Simulation summary

Crystal & System & Method & Remark & Core-level O 1s binding-energy shift (relative to its element's mean in the defect-free film) [eV] \\
\hline
amorphous ternary oxide containing indium and zinc in a mole ratio of 1 to 3 & O atom (of a hydroxyl; neighbours Zn at 2.06 Å (which has 4 O), In at 2.16 Å (5 O), In at 2.30 Å (6 O); H at 1.019 Å; 1.02 Å from the defect) at interstitial H (charge +1; as a hydroxyl; nearest metals Zn at 2.3 Å, Zn at 2.4 Å, In at 2.6 Å, In at 2.8 Å and In at 2.9 Å) & r2SCAN ΔSCF & a learned potential made the glass; without the cell's charged background, about 0.2 eV higher per unit of positive charge & 1.53 \\